DFT results

polar Pca2₁ Hf₀.₅Zr₀.₅O₂ containing Al on 6.25% of cation sites together with compensating O-site vacancies on 1.56% of O sites, stress-free, one quasi-random Hf15Zr15Al2O63 cell, uniform polarization reversal through the tetragonal structure by DFT (LDA) (remark: not checked against measurements; the tetragonal structure is distorted) → ferroelectric switching barrier 48.1 meV per formula unit, energy of the switched state relative to the initial state, with the dopant sites unchanged 37.7 meV per formula unit, Psp (half the switching charge along c) 47.0 μC/cm²
wurtzite Al0.67Sc0.33N with Ga on 16.7% of the cation sites, (0001) film at 0% biaxial strain, one quasi-random Al24Sc16Ga8N48 cell, lowest unconstrained path found for polarization reversal in 48 formula units by DFT (PBEsol) (remark: not checked against measurements) → ferroelectric switching barrier 68.5 meV per formula unit